Simulation summary

| Compound | Space group | Case | Functional | Result |
|---|---|---|---|---|
| hexagonal MoN | P63/mmc, no. 194 | (0001) plane strained biaxially by -1.6% | DFT-r2SCAN | density of states within about 0.2 eV of the Fermi level 0.356 states/eV per atom; energy relative to the unstrained cell 12.17 meV/atom; mean in-plane stress, positive in tension -12.48 GPa |
| orthorhombic HfTi4CN4 | Imm2, no. 44 | - | optB88-vdW | density of states within about 0.2 eV of the Fermi level 0.368 states/eV per atom |
| In2GaAlO6 | Cm | -3% uniaxial strain along [010] | DFT-PBEsol | volume 11.5 Å³ per atom |
| trigonal Mo3ReS4Se4 | P3m1, no. 156 | P = 4 GPa | PBE+D3(BJ) | volume 17.2 Å³ per atom |